Compound & Space group & Method & Surface energy [J/m2] \\
\hline
As2 S1 Te2(101) slab & #12 & r²SCAN+rVV10 & 0.24 \\